When ZrSeI (#59) is calculated with r²SCAN+rVV10, the average Bader charge of Zr is 1.79 e, the average Bader charge of Se is -1.22 e and the average Bader charge of I is -0.56 e.